We ran LDA on a sheet of PbBi2Te4 and found that its ionization energy is 5.61 eV.

When a two-dimensional (2D) nanosheet of PtSSe (bilayer, one layer rotated by 180°, Se directly above S) is calculated with HSE06 (remark: doubtful), the ionization energy is 6.88 eV.

We ran PBE+D3(BJ) on a two-dimensional (2D) nanosheet of CdCl2 and found that its ionization energy is 7.99 eV.

When a two-dimensional (2D) nanosheet of InTe is calculated with LDA, the ionization energy is 5.62 eV.

We ran LDA on a sheet of GeBrI (two layers, turned 180°, I over I) (remark: doubtful) and found that its ionization energy is 6.69 eV.

When a two-dimensional (2D) nanosheet of MoSe2 (180°-twisted bilayer with Se in the hollow position) is calculated with HSE06, the ionization energy is 5.50 eV.

When a two-dimensional (2D) nanosheet of SbGaSe2S (parallel bilayer, Se-on-S stacking) is calculated with PBE+D3(BJ) (remark: doubtful), the ionization energy is 5.34 eV.

We ran revPBE+D3(BJ) on a two-dimensional (2D) nanosheet of ordered AlSe0.5S0.5 (parallel bilayer, Se-on-S stacking) (remark: doubtful) and found that its ionization energy is 5.89 eV.

We ran HSEsol on a two-dimensional (2D) nanosheet of SnS2 (2L, parallel orientation, S eclipsing S) and found that its ionization energy is 7.36 eV.

We ran LDA on a sheet of Sb2SeTe2 (two layers, parallel, Se over Te) (remark: doubtful) and found that its ionization energy is 4.47 eV.

We ran rev-vdW-DF2 on a sheet of InGaS2 (two layers, turned 180°, S over In) (remark: doubtful) and found that its ionization energy is 6.55 eV.

When a sheet of HfSSe (two layers, parallel, S over Se) is calculated with LDA (remark: doubtful), the ionization energy is 5.84 eV.

When a sheet of BiSbSeTe2 (two layers, parallel, Te over Se) is calculated with PBE+D3 (remark: doubtful), the ionization energy is 4.85 eV.

We ran PBE+D3(BJ) on a two-dimensional (2D) nanosheet of WSSe (bilayer, 0° twist, Se at the hollow site) (remark: doubtful) and found that its ionization energy is 5.63 eV.

When a two-dimensional (2D) nanosheet of GeSe2 (bilayer, 180° twist, Se above subsurface Se) is calculated with r²SCAN+D3(BJ), the ionization energy is 5.86 eV.

We ran r²SCAN+D3(BJ) on a two-dimensional (2D) nanosheet of SnZnTe2 (bilayer, 0° twist, Te at the hollow site) (remark: doubtful) and found that its ionization energy is 5.90 eV.

We ran HSE06@PBE on a sheet of Ga2TeSe (two layers, parallel, Se over Te) (remark: doubtful) and found that its ionization energy is 5.08 eV.

We ran PBE+D3(BJ) on a sheet of Tl2O (two layers, parallel, Tl over Tl) and found that its ionization energy is 4.50 eV.

When a two-dimensional (2D) nanosheet of InScSTe2 (parallel bilayer, S-on-In stacking) is calculated with HSEsol (remark: doubtful), the ionization energy is 5.22 eV.

We ran PBE+D3(BJ) on a two-dimensional (2D) nanosheet of WSeTe (remark: doubtful) and found that its ionization energy is 5.25 eV.

We ran HSE06 on a sheet of BN (two layers, turned 180°, N over B) (remark: doubtful: the step to a band edge, which was taken from another method's bands, may not hold here) and found that its ionization energy is 6.62 eV.

When a sheet of CuI (two layers, parallel, I over I) is calculated with PBE+D3(BJ), the ionization energy is 4.69 eV.

We ran rev-vdW-DF2 on a sheet of WTe2 (two layers, turned 180°, Te over a hollow) and found that its ionization energy is 4.92 eV.

When a two-dimensional (2D) nanosheet of BiSbSe2Te (bilayer, 180° twist, Se on top of Se) is calculated with r²SCAN+D3(BJ), the ionization energy is 5.60 eV.

When a two-dimensional (2D) nanosheet of AsSbSe2Te (bilayer, one layer rotated by 180°, Se directly above Te) is calculated with HSE06@PBE (remark: doubtful), the ionization energy is 5.31 eV.

When a sheet of GaSe is calculated with r²SCAN+D3(BJ), the ionization energy is 6.14 eV.

When a two-dimensional (2D) nanosheet of Sb2Se2Te is calculated with SCAN, the ionization energy is 5.64 eV.

When a sheet of PbI2 (two layers, turned 180°, I over a deeper I) is calculated with revPBE+D3, the ionization energy is 6.28 eV.

When a sheet of InGaSTe (two layers, parallel, S over Ga) is calculated with PBE+D3(BJ) (remark: doubtful), the ionization energy is 4.71 eV.

When a two-dimensional (2D) nanosheet of MoTe2 (bilayer, one layer rotated by 180°, Te directly above Mo) is calculated with PBE+D3(BJ), the ionization energy is 4.68 eV.

We ran LDA on a sheet of Bi2SeTe2 (two layers, parallel, Te over Bi) and found that its ionization energy is 5.30 eV.

We ran r²SCAN+rVV10 on a sheet of InGaSe2 (two layers, turned 180°, Se over a hollow) (remark: doubtful) and found that its ionization energy is 6.04 eV.